DFT results

When P on Ge's site next to Sb on Si's site in zinc-blende SiGe (F-43m) (an ordered alloy, charge +1, spin 1/2, about C3v symmetry, nucleus: Si with 4 Ge at 2.38 to 2.40 Å, 6.44 Å from the atom with the most spin, mean of 3 alike) is calculated with PBEsol on HSE06 geometries (remark: rough, as it's sensitive to the k-mesh; the isotropic part lacks core polarization), the isotropic ²⁹Si hyperfine parameter A_iso is -13.6 MHz and the axial component b of the ²⁹Si hyperfine tensor (A∥ = a + 2b) is -0.90 MHz.
We ran DD-PBE0 on HSE06 geometries on Si on B's site next to Si on B's site in h-BN (P63/mmc) (at the measured lattice, charge +1, spin 1/2, about C1 symmetry, nucleus: N with 3 B at 1.44 to 1.45 Å, 3.77 Å from the atom with the most spin) and found that its a_iso(¹⁴N) is 1.94 MHz, its ¹⁴N anisotropic hyperfine constant b (A∥ = a + 2b) is 0.39 MHz, its e²Qq/h (¹⁴N) is -0.07 MHz and its Voronoi atomic spin population ρ is 0.010 electrons.
We ran HISS on a P substitutional on O (P_O) in β-gallium sesquioxide (#12) (O site with 3 Ga ligands, mean bond length 1.91 Å, net spin moment 0 μB when the charge is +3 and 1 μB when it is +2, metastable geometry at charge +3) (remark: it has rearranged away from the named sites; one charge is never the lowest (negative U)) and found that its ΔQ (+3/+2) is 5.85 amu^½ Å and its maximum atomic displacement between charge states +3 and +2 is 0.64 Å.
We ran LDA on r²SCAN+rVV10 geometries on a slab of Pca2_1 Hf0.5Zr0.5O2(111) in contact on both sides with the (111) surface of short-circuited platinum electrodes (6 cation planes thick, ordered alloy, fcc Pt strained to fit the film, abrupt single-domain model, polarization counted from cubic fluorite, with Al in place of all the outermost cations and 1/2 O removed for each outermost cation at its top interface, polarized toward the top interface) (remark: not checked against measurements; an electrode reconstructed; an electrode reconstructed in the reference capacitor) and found that its Φ_n(top interface) − Φ_n(stoichiometric top interface) is 0.44 eV.
When a Zn atom (neighbours O at 1.94, 1.97, 2.10, 2.20 and 2.30 Å; nearest metal Zn at 2.48 Å) in amorphous multicomponent oxide with In, Ga and Zn cations in a mole ratio of 2:1:3 (quenched sample no. 4, free of defects) is calculated with r²SCAN ΔSCF (remark: not checked against measurements; a learned potential made the glass), the Zn 2p binding energy relative to the average for zinc in the defect-free film is -0.30 eV.
When an ordered monolayer of the alkyne C20H38 (C-H* + R-C≡CH → C-CH=CHR*, R = octadecyl) on diamond(111), with one H on each top C atom (5.21 molecules per nm², 2 per cell) is calculated with optB88-vdW on rev-vdW-DF2 geometries (remark: this kind of calculation missed its lab check; such changes were mostly too negative), the Φ_coated − Φ_uncoated (step in E_vac at zero band bending) is -0.37 eV.
When cleavage along a (100) plane decorated with H interstitials in Cu (copper) (#225) (H areal density 3.92 nm⁻², i.e. 1 per 4 in-plane primitive cells, uncharged cell, interlayer spacing 1.79 Å at the cut) is calculated with RPBE on rescaled r²SCAN geometries, the relaxed ΔW_sep per H atom (bulk-to-surface E_seg, negative if embrittling) is -0.55 eV and the relative change in relaxed cleavage energy compared with the pristine crystal is -13.1 %.
When cleavage along a (10-10) plane doped with B at Ga sites in GaN (gallium mononitride) (#186) (wurtzite, 1.51 B atoms/nm² (1 per 4 primitive surface cells), charge-neutral supercell, cleavage across an interlayer spacing of 1.84 Å, both faces terminated by Ga and N, B in the bulk before cleavage) is calculated with r2SCAN (remark: on a k-mesh that may miss the band edges), the calculated band gap including any defect levels is 2.29 eV.
When a single N adatom on Al(110) is calculated with PBEsol (remark: not checked against measurements), the energy change on adsorbing an isolated atom on the surface (negative if bound) is -6.729 eV.
When polar orthorhombic (Pca21) Hf0.5Zr0.5O2 with Ba on 6.25% of the cation sites and compensating vacancies on 3.12% of the O sites (epitaxially strained to the (001) plane of the polar phase at +2% biaxial strain, in its own lowest-energy orientation, single Hf15Zr15Ba2O62 SQS) is calculated with r²SCAN+rVV10 (remark: not checked against measurements), the shortest pseudocubic lattice parameter is 4.993 Å, the intermediate pseudocubic lattice parameter is 5.136 Å and the longest pseudocubic lattice parameter is 5.403 Å.
When N on O's site next to Ti on Hf's site in monoclinic HfO2 (P21/c) (charge +3, on the O site with 3 Hf at 2.04 to 2.14 Å, atom: Ti with 6 O at 1.91 to 2.51 Å and 1 N at 1.99 Å, part of the defect) is calculated with r2SCAN, the net Bader charge on Ti in the ground state is 2.22 e.
When the reaction CH3CCHCCH2* → CH3CCHCCH* + H* on Al-terminated Ni2Al3(10-11) is calculated with optB88-vdW//rev-vdW-DF2 (remark: not checked against measurements), the surface reaction energy ΔE, each adsorbate in its own cell is -0.10 eV.
We ran r2SCAN on Sn at the Σ3 (111)[1-10] symmetric tilt grain boundary (coherent twin) in fcc Ir (substituting for Ir, 1.3 solute atoms per nm²) and found that its shortest Sn–Ir interatomic distance is 2.76 Å, its Bader charge on the tin solute is 1.18 e and its normal expansion relative to the clean grain boundary is 0.03 Å.
When CoCp2 adsorbed on Si(111), with one CH3 on each top Si atom (coverage 0.87 × 10¹⁴ cm⁻², molecular state) is calculated with r²SCAN+rVV10, the shortest non-bonded adsorbate H to surface H distance is 2.32 Å, the largest change in Co-C bond length on adsorption is 0.020 Å and the largest-magnitude change in C-C bond length on adsorption (signed) is -0.010 Å.
We ran r²SCAN+rVV10//rev-vdW-DF2 on adsorbed HCHO → adsorbed HCO + adsorbed H on Ru(0001) bearing 3.1 Me-amd ligands per nm² (1.59 nm² cell, Me-amd: N,N'-dimethylacetamidinate) (remark: the same calculation in rev-vdW-DF2 missed its lab check on clean surfaces' barriers; the clean surface's cell may differ in width) and found that its ΔΔE_TS (covered − clean, each vs. gas phase) is 0.16 eV.
We ran r2SCAN on a Sc substitutional on Ni (Sc_Ni) in Ni3Si (trinickel silicide) (#221) and found that its net Bader charge of scandium is 1.45 e, its Sc magnetic moment is 0 Bohr magnetons, its trace of the relaxation volume tensor is 10.5 Å³, its minimum Sc-Ni distance is 2.50 Å and its minimum Sc-Si distance is 2.65 Å.